DFT results

With LDA, we obtain for orthorhombic antipolar ZrO2 (space group No. 61, Pbca) containing scandium on 3.12% and vanadium on 3.12% of its cation sites (unstressed, disorder represented by a single Zr30ScVO64 quasirandom cell) (remark: not checked against measurements) a relative energy with respect to the ferroelectric Pca2_1 phase of -9.3 meV per formula unit.
With LDA, we obtain for lanthanum-doped tetragonal Hf0.25Zr0.75O2 (space group P42/nmc) with La on 12.5% of its cation sites and compensating vacancies on 3.12% of its O sites (unstressed, disorder represented by a single Zr21Hf7La4O62 quasirandom cell) (remark: the same calculation in r2SCAN+rVV10 missed its lab check; the polar phase is strongly distorted; the tetragonal cell is distorted, and is tetragonal only on average) a relative energy with respect to the ferroelectric Pca2_1 phase of -39.8 meV per formula unit.